formula  system  method  remark  result
surface reaction CHCHCHCHCHCO* + O* ⟶ CCHCHCHCHCO* + OH* on the Rh(111) slab  -  harmonic transition-state theory on RPBE//rev-vdW-DF2  -  log₁₀(k1/s⁻¹), forward step, per site with θ = 1 for each adsorbed reactant, T = 200 °C -0.4; log₁₀(k1/s⁻¹), forward step, per site with θ = 1 for each adsorbed reactant, T = 300 °C 2.0; log₁₀(k1/s⁻¹), forward step, per site with θ = 1 for each adsorbed reactant, T = 400 °C 3.7; log10(k_rev/s⁻¹) at 300 °C, per site at unit coverages 2.4
isolated neutral H–Nb atom pair  lowest-energy state found, μ > 0 for Nb(δ+) polarity  scalar-relativistic r²SCAN  -  dipole moment at a separation of 1.2 Å 1.18 D; dipole moment at a separation of 1.3 Å 1.31 D; dipole moment at a separation of 1.4 Å 1.45 D
beta-silicon nitride  P-for-Si substitution, charge state +1  r²SCAN  -  P off-site displacement Δr 0.02 Å
In-Zn-O in the amorphous phase (In:Zn at. ratio 1:1)  In atom (bonded to 5 O; to 6 O without the defect; 2.69 Å from the defect) at an O vacancy holding one H (charge +1; as H on metal; the missing O was bonded to 3 In and 1 Zn; nearest metals Zn at 1.9 Å, In at 2.2 Å, In at 2.6 Å, In at 2.7 Å and Zn at 2.7 Å)  r²SCAN  not checked against measurements; a learned potential made the glass; without the cell's charged background, about 0.2 eV higher per unit of positive charge; with the core hole its sign may differ  In 1s XPS binding energy shift (initial-state approximation) referenced to the mean of all In sites in the defect-free film -0.15 eV; initial-state In 1s core-level binding energy shift relative to the same atom in the defect-free structure 0.07 eV